First-principles data

IrNi<sub>3</sub> [Imm2, #44]
functional: r2SCAN
average QTAIM atomic volume of Ni: 10.3 Å^3
average QTAIM atomic volume of Ir: 15.6 Å^3

Ag<sub>5</sub>AlMg<sub>4</sub> [P4/mmm, #123]
functional: r2SCAN
average QTAIM atomic volume of Mg: 6.2 Å^3
average QTAIM atomic volume of Ag: 27.9 Å^3
average QTAIM atomic volume of Al: 11.3 Å^3

Ga<sub>2</sub>Ta<sub>8</sub>V [C2/m, #12]
functional: r2SCAN
average QTAIM atomic volume of Ta: 17.6 Å^3
average QTAIM atomic volume of V: 12.3 Å^3
average QTAIM atomic volume of Ga: 17.3 Å^3

Li4Sr3Si2N6 [C2/m]
functional: r2SCAN
average QTAIM atomic volume of Li: 3.1 Å^3
average QTAIM atomic volume of Sr: 17.0 Å^3
average QTAIM atomic volume of Si: 3.6 Å^3
average QTAIM atomic volume of N: 18.7 Å^3